First-principles data

Formula; Space group; Method; Cell volume per atom [Å^3/atom]
LuTiO₃Br; C2/m, No. 12; DFT-r2SCAN; 15.2
UCo₃Si₂; C2/m, No. 12; r2SCAN+rVV10; 13.4